Calculated properties

crystal & space group & system & theory & remark & formation energy from the elements [eV per atom] \\
\hline
ScSbSe$_{2}$Te & No. 160 & 2D slab, 1 monolayer & MACE-MPA-0+D3(BJ) (machine-learned potential) & - & -0.74 \\
FeCo$_{3}$ & No. 221 & - & PET-OMat-S (machine-learned potential) & - & 0.01 \\
Fe$_{2}$PtNi$_{9}$ & No. 123 & - & PET-OMat-S (machine-learned potential) & - & -0.08 \\
BaC$_{2}$N$_{2}$S$_{2}$ & No. 15 & - & DFT (LDA) & doubtful: it includes the strain energy of another functional's geometry & -0.53 \\